DFT results

| Crystal | Functional | Remark | Result |
|---|---|---|---|
| cubic Y2O3(110)/cubic CuCl(110) | r2SCAN+rVV10 | - | work of separation 1.14 J/m²; shortest distance across 1.85 Å; interface dipole -2.34 eV |
| cubic InSb(110)/trigonal Sm2O2Se(01-11) | r2SCAN+rVV10 | - | work of separation 0.34 J/m²; shortest distance across 2.29 Å; interface dipole 0.80 eV |
| tetragonal CdZnTe2(100) [zincblende (110)]/cubic CaF2(110) | r2SCAN+rVV10 | - | work of separation 0.27 J/m²; shortest distance across 2.24 Å; interface dipole 1.14 eV |
| hexagonal ScB2(10-11)/orthorhombic perovskite GdGaO3(001) | r2SCAN+rVV10 | this method failed a lab check: work of separation | work of separation 2.44 J/m² |